{"formula": "Pd4Al3", "sg": "Immm", "xc": "HSE06", "volume [Å³ per atom]": 14.7}
{"formula": "Ta4WTi", "sg": "P4/mmm", "xc": "PET-MAD-S 1.6 (machine-learned potential)", "remark": "without LO-TO splitting", "highest zone-center phonon [cm⁻¹]": 207}